compound & system & functional & remark & result \\
\hline
amorphous InGaZnO4 of low density (5.53 g/cm³) & O atom (bonded to 1 In, 1 Ga and 1 Zn; 2.73 Å from the defect) at an O vacancy (charge +2; the missing O was bonded to 2 In, 1 Ga and 1 Zn; nearest metals Ga at 2.0 Å, Zn at 2.0 Å, In at 2.2 Å, In at 2.7 Å and In at 2.8 Å) & HSE06 on r2SCAN geometries & such values missed their lab check; a learned potential made the glass & ¹⁷O quadrupole coupling constant (C_Q) 5.54 MHz \\
amorphous In-Zn-O with In:Zn = 1:3 & O atom (bonded to 4 Zn; 3.63 Å from the defect) at an O vacancy (charge +2; the missing O was bonded to 1 In and 3 Zn; nearest metals Zn at 1.9 Å, In at 2.6 Å, Zn at 2.7 Å, Zn at 2.7 Å and Zn at 3.1 Å) & DFT (r2SCAN) & such values missed their lab check; a learned potential made the glass & ¹⁷O quadrupole coupling constant (C_Q) -2.33 MHz; asymmetry ηQ of the quadrupole coupling tensor 0.49 \\
amorphous In-Ga-O with In:Ga = 1:1 & O atom (bonded to 3 In at 2.05 to 2.09 Å), quenched structure 4, no defects & HSE06 on r2SCAN geometries & such values missed their lab check; a learned potential made the glass & ¹⁷O quadrupole coupling constant (C_Q) 4.55 MHz \\
amorphous In-Ga-Zn-O (In:Ga:Zn = 1:3:2) & O atom (bonded to 3 Ga; 3.58 Å from the defect) at interstitial H (charge -1; as a hydroxyl; nearest metals Ga at 2.3 Å, Zn at 2.5 Å, Ga at 2.8 Å, Zn at 2.8 Å and Ga at 2.9 Å) & HSE06 on r2SCAN geometries & such values missed their lab check; a learned potential made the glass; metals trap two of the electrons, and in HSE06 such forms are almost never as stable as charge +1; the sign means little, as η is near 1 & ¹⁷O quadrupole coupling constant (C_Q) 3.87 MHz \\
amorphous In-Ga-Zn oxide (In:Ga:Zn = 2:1:2) & O atom (bonded to 3 In and 1 Zn at 1.96 to 2.19 Å), defect-free, quenched sample 2 & r2SCAN with semicore states & such values missed their lab check; a learned potential made the glass & ¹⁷O quadrupole coupling constant (C_Q) 2.57 MHz \\
amorphous Ga-Zn-O with Ga:Zn = 1:5 & O atom (bonded to 1 Ga and 2 Zn; 3.06 Å from the defect) at an O vacancy (charge 0; the missing O was bonded to 1 Ga and 2 Zn; nearest metals Ga at 1.6 Å, Zn at 1.7 Å, Zn at 2.4 Å, Zn at 2.8 Å and Zn at 2.8 Å) & DFT (r2SCAN) & such values missed their lab check; a learned potential made the glass; the sign means little, as η is near 1 & ¹⁷O quadrupole coupling constant (C_Q) -3.37 MHz; asymmetry ηQ of the quadrupole coupling tensor 0.99 \\
amorphous In-Ga-Zn-O (In:Ga:Zn = 1:4:1) & O atom (bonded to 1 In, 1 Ga and 1 Zn; 2.52 Å from the defect) at an O vacancy holding two H (charge 0; as two H on metals; the missing O was bonded to 3 Ga; nearest metals Ga at 1.8 Å, Ga at 2.0 Å, Ga at 2.4 Å, Ga at 2.8 Å and Zn at 3.2 Å) & DFT (r2SCAN) & such values missed their lab check; a learned potential made the glass & ¹⁷O quadrupole coupling constant (C_Q) 5.31 MHz; asymmetry ηQ of the quadrupole coupling tensor 0.43 \\
amorphous In-Ga-Zn-O (In:Ga:Zn = 1:3:6) & O atom (bonded to 1 In, 1 Ga and 1 Zn; 2.93 Å from the defect) at an O vacancy holding one H (charge +1; as H on metal; the missing O was bonded to 2 Ga and 2 Zn; nearest metals Ga at 1.9 Å, Zn at 2.1 Å, Zn at 2.5 Å, Ga at 3.0 Å and Zn at 3.1 Å) & HSE06 on r2SCAN geometries & such values missed their lab check; a learned potential made the glass & ¹⁷O quadrupole coupling constant (C_Q) 4.78 MHz \\
amorphous In-Zn-O with In:Zn = 1:1 & O atom (bonded to 1 In and 3 Zn; 3.02 Å from the defect) at an O vacancy (charge +2; the missing O was bonded to 1 In and 3 Zn; nearest metals Zn at 1.9 Å, In at 2.1 Å, Zn at 2.2 Å, Zn at 3.1 Å and Zn at 3.2 Å) & HSE06 on r2SCAN geometries & such values missed their lab check; a learned potential made the glass & ¹⁷O quadrupole coupling constant (C_Q) 1.44 MHz \\
amorphous In-Ga-Zn-O (In:Ga:Zn = 3:1:2) & O atom (bonded to 2 In and 1 Zn; 3.54 Å from the defect) at an O vacancy (charge 0; the missing O was bonded to 2 In and 2 Zn; nearest metals Zn at 1.7 Å, In at 2.0 Å, Zn at 2.3 Å, In at 2.5 Å and In at 3.2 Å) & HSE06 on r2SCAN geometries & such values missed their lab check; a learned potential made the glass; it may ionize in a larger cell & ¹⁷O quadrupole coupling constant (C_Q) 3.63 MHz \\
amorphous In-Ga-Zn-O (In:Ga:Zn = 4:2:3) & O atom (bonded to 1 In and 2 Ga; to 2 In and 1 Ga without the defect; 3.94 Å from the defect) at an O vacancy (charge +2; the missing O was bonded to 1 In, 1 Ga and 2 Zn; nearest metals Zn at 2.3 Å, Zn at 2.3 Å, Ga at 2.9 Å, Ga at 3.2 Å and In at 3.7 Å) & DFT (r2SCAN) & such values missed their lab check; a learned potential made the glass; includes a lasting rearrangement of the glass & ¹⁷O quadrupole coupling constant (C_Q) 4.33 MHz; asymmetry ηQ of the quadrupole coupling tensor 0.14 \\
amorphous In-Ga-Zn oxide (In:Ga:Zn = 5:1:3) & O atom (neighbours In at 2.12 Å (which has 6 O), In at 2.14 Å (6 O), In at 2.20 Å (5 O), In at 2.25 Å (6 O); 2.53 Å from the defect) at interstitial H (charge -1; as H on metal; nearest metals In at 1.9 Å, In at 1.9 Å, In at 2.5 Å, In at 2.8 Å and Zn at 3.3 Å) & LAK on r2SCAN geometries & such values missed their lab check; a learned potential made the glass; usually not the lowest form at this charge; the sign means little, as η is near 1 & ¹⁷O quadrupole coupling constant (C_Q) 1.52 MHz; asymmetry ηQ of the quadrupole coupling tensor 0.83 \\
amorphous In-Ga-O with In:Ga = 3:1 & O atom (bonded to 3 In and 1 Ga at 1.90 to 2.32 Å), quenched structure 3, no defects & HSE06 on r2SCAN geometries & such values missed their lab check; a learned potential made the glass & ¹⁷O quadrupole coupling constant (C_Q) -2.23 MHz \\
a-In₂O₃ & O atom (bonded to 4 In; 2.87 Å from the defect) at interstitial H (charge -1; as H on metal; nearest metals In at 1.8 Å, In at 2.0 Å, In at 3.1 Å, In at 3.4 Å and In at 3.4 Å) & HSE06 on r2SCAN geometries & such values missed their lab check; a learned potential made the glass; usually not the lowest form at this charge; includes a lasting rearrangement of the glass & ¹⁷O quadrupole coupling constant (C_Q) 3.05 MHz \\
amorphous In-Ga-Zn-O (In:Ga:Zn = 1:1:4) & O atom (bonded to 2 Ga and 2 Zn; 2.60 Å from the defect) at an O vacancy holding one H (charge -1; as H on metal; the missing O was bonded to 1 In, 1 Ga and 2 Zn; nearest metals Zn at 1.6 Å, In at 1.6 Å, Zn at 2.1 Å, Zn at 2.4 Å and Ga at 2.9 Å) & DFT (r2SCAN) & such values missed their lab check; a learned potential made the glass; it may ionize in a larger cell; metals trap two of the electrons, and in HSE06 such forms are almost never as stable as charge +1 & ¹⁷O quadrupole coupling constant (C_Q) 3.32 MHz; asymmetry ηQ of the quadrupole coupling tensor 0.62 \\
amorphous In-Ga-Zn-O (In:Ga:Zn = 2:1:1) & O atom (bonded to 3 In; 2.65 Å from the defect) at interstitial H (charge -1; as a hydroxyl; nearest metals Ga at 2.3 Å, Zn at 2.5 Å, In at 2.7 Å, In at 2.8 Å and Zn at 2.8 Å) & DFT (r2SCAN) & such values missed their lab check; a learned potential made the glass; it may ionize in a larger cell; metals trap two of the electrons, and in HSE06 such forms are almost never as stable as charge +1; includes a lasting rearrangement of the glass & ¹⁷O quadrupole coupling constant (C_Q) 4.57 MHz; asymmetry ηQ of the quadrupole coupling tensor 0.20 \\
amorphous In-Ga-Zn-O (In:Ga:Zn = 4:1:1) & O atom (bonded to 2 In and 2 Zn; 3.68 Å from the defect) at an O vacancy holding one H (charge -1; as H on metal; the missing O was bonded to 2 In, 1 Ga and 1 Zn; nearest metals Zn at 1.8 Å, In at 1.8 Å, Zn at 2.5 Å, In at 2.7 Å and In at 3.5 Å) & DFT (r2SCAN) & such values missed their lab check; a learned potential made the glass; it may ionize in a larger cell; metals trap two of the electrons, and in HSE06 such forms are almost never as stable as charge +1 & ¹⁷O quadrupole coupling constant (C_Q) 1.92 MHz; asymmetry ηQ of the quadrupole coupling tensor 0.40 \\
a-Ga₂O₃ & O atom (bonded to 3 Ga; 2.71 Å from the defect) at an O vacancy holding one H (charge -1; as H on metal; the missing O was bonded to 3 Ga; nearest metals Ga at 1.7 Å, Ga at 1.8 Å, Ga at 2.5 Å, Ga at 3.0 Å and Ga at 3.7 Å) & DFT (r2SCAN) & such values missed their lab check; a learned potential made the glass; metals trap two of the electrons, and in HSE06 such forms are almost never as stable as charge +1 & ¹⁷O quadrupole coupling constant (C_Q) 5.58 MHz; asymmetry ηQ of the quadrupole coupling tensor 0.53 \\
amorphous Ga-Zn-O with Ga:Zn = 1:2 & O atom (bonded to 2 Ga and 2 Zn; to 1 Ga and 2 Zn without the defect; 3.59 Å from the defect) at an O vacancy (charge +2; the missing O was bonded to 4 Zn; nearest metals Zn at 2.1 Å, Zn at 2.4 Å, Zn at 2.5 Å, Zn at 2.9 Å and Ga at 3.0 Å) & DFT (r2SCAN) & such values missed their lab check; a learned potential made the glass; includes a lasting rearrangement of the glass & ¹⁷O quadrupole coupling constant (C_Q) 2.84 MHz; asymmetry ηQ of the quadrupole coupling tensor 0.78 \\
amorphous In-Zn-O with In:Zn = 1:2 & O atom (bonded to 1 In and 2 Zn; 2.59 Å from the defect) at interstitial H (charge -1; as H on metal; nearest metals Zn at 1.7 Å, Zn at 1.8 Å, In at 2.1 Å, Zn at 3.1 Å and Zn at 3.7 Å) & DFT (r2SCAN) & such values missed their lab check; a learned potential made the glass; usually not the lowest form at this charge; the sign means little, as η is near 1 & ¹⁷O quadrupole coupling constant (C_Q) -4.54 MHz; asymmetry ηQ of the quadrupole coupling tensor 0.94 \\
amorphous Ga-Zn-O with Ga:Zn = 1:1 & O atom (bonded to 1 Ga and 3 Zn; 3.46 Å from the defect) at an O vacancy holding one H (charge -1; as H on metal; the missing O was bonded to 1 Ga and 3 Zn; nearest metals Ga at 1.5 Å, Zn at 1.7 Å, Zn at 1.8 Å, Zn at 2.0 Å and Ga at 3.3 Å) & DFT (r2SCAN) & such values missed their lab check; a learned potential made the glass; metals trap two of the electrons, and in HSE06 such forms are almost never as stable as charge +1 & ¹⁷O quadrupole coupling constant (C_Q) -3.04 MHz; asymmetry ηQ of the quadrupole coupling tensor 0.79 \\
amorphous In-Ga-Zn oxide (In:Ga:Zn = 3:2:1) & O atom (bonded to 1 In, 1 Ga and 1 Zn; 2.91 Å from the defect) at an O vacancy (charge +2; the missing O was bonded to 2 In and 1 Zn; nearest metals In at 2.3 Å, In at 2.6 Å, Zn at 2.8 Å, Ga at 2.9 Å and Ga at 3.4 Å) & LAK on r2SCAN geometries & such values missed their lab check; a learned potential made the glass & ¹⁷O quadrupole coupling constant (C_Q) 4.45 MHz \\
amorphous In-Ga-Zn-O (In:Ga:Zn = 2:1:3) & O atom (bonded to 1 In, 1 Ga and 1 Zn; 2.83 Å from the defect) at interstitial H (charge +1; as a hydroxyl; nearest metals Zn at 2.5 Å, Zn at 2.5 Å, In at 2.7 Å, Zn at 2.7 Å and In at 3.0 Å) & DFT (r2SCAN) & such values missed their lab check; a learned potential made the glass; the sign means little, as η is near 1 & ¹⁷O quadrupole coupling constant (C_Q) 4.84 MHz; asymmetry ηQ of the quadrupole coupling tensor 0.96 \\
amorphous Ga-Zn oxide (Ga:Zn = 2:1) & O atom (bonded to 2 Ga and 1 Zn; 3.16 Å from the defect) at an O vacancy holding two H (charge +2; as one H on metal and a hydroxyl; the missing O was bonded to 3 Ga; nearest metals Ga at 1.6 Å, Ga at 2.0 Å, Ga at 2.7 Å, Ga at 3.4 Å and Ga at 3.4 Å) & HSE06 on r2SCAN geometries & such values missed their lab check; a learned potential made the glass; includes a lasting rearrangement of the glass & ¹⁷O quadrupole coupling constant (C_Q) -5.93 MHz \\